DFT results

InAs0.625Sb0.375/InP0.375Sb0.625 on InAs0.625Sb0.375(001); HSE06 with spin–orbit coupling (remark: a layer has next to no gap); conduction-band edge of InP$_{0.375}$Sb$_{0.625}$ above that of InAs$_{0.625}$Sb$_{0.375}$: 0.354 eV; theoretical bandgap of InAs$_{0.625}$Sb$_{0.375}$: 0.012 eV; theoretical bandgap of InP$_{0.375}$Sb$_{0.625}$: 0.299 eV
In0.25Ga0.75Sb/InAs0.3125Sb0.6875 on In0.3125Al0.6875Sb(001); HSE06 with spin–orbit coupling (remark: a layer has next to no gap); conduction-band edge of InAs$_{0.3125}$Sb$_{0.6875}$ above that of In$_{0.25}$Ga$_{0.75}$Sb: -0.271 eV; theoretical bandgap of InAs$_{0.3125}$Sb$_{0.6875}$: -0.002 eV
In0.25Al0.75N/Al0.3125Ga0.6875N on In0.0625Ga0.9375N(0001); HSE06 with spin–orbit coupling (remark: the electron barrier from the first layer into the second missed its lab check); conduction-band edge of Al$_{0.3125}$Ga$_{0.6875}$N above that of In$_{0.25}$Al$_{0.75}$N: 0.259 eV
Al$_{0.3125}$In$_{0.6875}$As/Al$_{0.1875}$Ga$_{0.8125}$As$_{0.375}$Sb$_{0.625}$ heterostructure on a (001) InAs substrate; HSE06 with spin–orbit coupling; conduction-band edge of Al0.1875Ga0.8125As0.375Sb0.625 above that of Al0.3125In0.6875As: 0.342 eV; theoretical bandgap of Al$_{0.1875}$Ga$_{0.8125}$As$_{0.375}$Sb$_{0.625}$: 0.611 eV
Al0.3125Ga0.6875As0.5625P0.4375/In0.4375Al0.5625P on GaAs(001); HSE06 with spin–orbit coupling; conduction-band edge of In$_{0.4375}$Al$_{0.5625}$P above that of Al$_{0.3125}$Ga$_{0.6875}$As$_{0.5625}$P$_{0.4375}$: -0.103 eV
AlSb$_{0.1875}$P$_{0.8125}$/GaAs heterostructure on a (001) GaAs substrate; HSE06 with spin–orbit coupling (remark: the electron barrier from the first layer into the second and hole barrier from the first layer into the second missed their lab checks); conduction-band edge of GaAs above that of AlSb0.1875P0.8125: 0.169 eV
ZnSe/ZnTe$_{0.3125}$S$_{0.6875}$ heterostructure on a (001) ZnSe substrate; HSE06 with spin–orbit coupling (remark: the hole barrier from the first layer into the second missed its lab check); conduction-band edge of ZnTe0.3125S0.6875 above that of ZnSe: 0.206 eV
In$_{0.5}$Al$_{0.3125}$Ga$_{0.1875}$P/AlP$_{0.1875}$As$_{0.8125}$ heterostructure on a (001) GaAs substrate; HSE06 with spin–orbit coupling; conduction-band edge of AlP0.1875As0.8125 above that of In0.5Al0.3125Ga0.1875P: -0.251 eV
GaP0.3125Sb0.6875/Zn0.5Cd0.125Mg0.375Se on InP(110); HSE06 with spin–orbit coupling (remark: this method failed a lab check: barrier for electrons); conduction-band edge of Zn$_{0.5}$Cd$_{0.125}$Mg$_{0.375}$Se above that of GaP$_{0.3125}$Sb$_{0.6875}$: -0.287 eV
In$_{0.125}$Al$_{0.875}$As$_{0.5}$Sb$_{0.5}$/Al$_{0.75}$Ga$_{0.25}$As$_{0.5625}$Sb$_{0.4375}$ heterostructure on a (001) InP substrate; HSE06 with spin–orbit coupling; conduction-band edge of Al$_{0.75}$Ga$_{0.25}$As$_{0.5625}$Sb$_{0.4375}$ above that of In$_{0.125}$Al$_{0.875}$As$_{0.5}$Sb$_{0.5}$: 0.061 eV
In0.125Al0.875N/In0.25Al0.75N on GaN(0001); HSE06 with spin–orbit coupling (remark: the electron barrier from the first layer into the second missed its lab check); conduction-band edge of In$_{0.25}$Al$_{0.75}$N above that of In$_{0.125}$Al$_{0.875}$N: -0.641 eV
Ga$_{0.9375}$In$_{0.0625}$N/In$_{0.25}$Al$_{0.5}$Ga$_{0.25}$N heterostructure on a (10−10) ZnO substrate; HSE06 with spin–orbit coupling (remark: the electron barrier from the first layer into the second missed its lab check); conduction-band edge of In0.25Al0.5Ga0.25N above that of Ga0.9375In0.0625N: -0.020 eV